compound & symmetry & method & density of states within about 0.2 eV of the Fermi level [states/eV per atom] & mean Fermi velocity [10⁵ m/s] & energy relative to the Fm-3m structure [meV/atom] \\
\hline
tetragonal Pd$_{2}$ZrMg & P4/mmm & TM & 0.795 & 3.831 & 24.80 \\